DFT results

| Crystal | Method | Remark | Activation energy (E_a) relative to the adsorbed reactant state [eV] |
|---|---|---|---|
| surface reaction CH3C(C)CHC(CH3)CH2O_ads → CH3C(C)CHC(CH3)CHO_ads + H_ads on single-crystal Ru(10-11) | rev-vdW-DF2 | this method missed its lab check | 0.58 |
| surface reaction CH3CH_ads → CH3C_ads + H_ads on single-crystal Ir(111) | optB88-vdW//rev-vdW-DF2 | the same calculation in rev-vdW-DF2 missed its lab check; the saddle is mainly another motion than the bond's breaking | 0.03 |
| reaction Mo(N(CH3)2)3* → Mo(N(CH3)2)2* + N(CH3)2* on Mo(321) | r²SCAN+rVV10//rev-vdW-DF2 | the same calculation in rev-vdW-DF2 missed its lab check | 0.02 |